Simulation summary

compound	case	functional	remark	result
amorphous Al2O3 with 7.2 OH per nm²	surface O atom (bonded to H and 2 Al; donating an H bond to O; 2.5 Å below the adsorbate-free surface's top heavy atom) beside intact adsorbed SiF2, coverage 0.90 per nm²	r2SCAN+rVV10	one small patch, and a learned potential made the glass; the surface is metastable, as it has a lower form; a bond of the surface opens	d_O-H 1.01 Å; shortest O–Al bond length 1.79 Å; longest O–Al bond length 1.80 Å; r(H···O) as hydrogen-bond donor 1.65 Å
dried amorphous SiO2 substrate with exposed, strained silicon sites and 1.4 × 10¹⁴ free OH groups per cm²	O atom (bonded to H and P; accepting an H bond from O, donating an H bond to O; one of 2 alike) of intact adsorbed BuPO3H2, θ = 0.69 nm⁻²	r2SCAN+rVV10	one small patch, and a learned potential made the glass; the surface is metastable, as it has a lower form; at best metastable, as a reacted form is lower	d_O-H 1.04 Å; d_O-P 1.56 Å; H···A hydrogen-bond length (accepted from O) 1.94 Å; r(H···O) as hydrogen-bond donor 1.52 Å; height z (z = 0 at the top heavy atom of the adsorbate-free surface) 0.5 Å
OH-terminated m-HfO2(001) (7.6 bridging OH nm⁻²)	surface O atom (bonded to H and 2 Hf, and to Hf of the adsorbate; 0.3 Å above the adsorbate-free surface's top heavy atom) beside reacted Hf(NMe2)4 (turned into C8H25HfN4 (with H from the slab, on Hf and O)), θ = 0.95 nm⁻²	r2SCAN+rVV10	other products may be lower	d_O-H 0.97 Å; shortest O–Hf bond length 2.23 Å; longest O–Hf bond length 2.41 Å; oxygen–hafnium bond distance to the adsorbate 2.32 Å
amorphous InGaZnO4 with 6.9 OH groups/nm²	surface O atom (bonded to H and Ga, and to Hf of the adsorbate; 0.9 Å below the adsorbate-free surface's top heavy atom) beside intact adsorbed Hf(NMe2)4, θ = 0.86 nm⁻²	r2SCAN+rVV10	one small patch, and a learned potential made the glass; the surface is metastable, as it has a lower form	d_O-H 0.96 Å; d_O-Ga 2.00 Å; oxygen–hafnium bond distance to the adsorbate 2.16 Å